{"compound": "Li4HgP2", "space_group": "Immm", "method": "r²SCAN+rVV10", "lowest optical vibration at Γ [cm⁻¹]": -79, "highest vibration at Γ, with the longitudinal shift [cm⁻¹]": 485}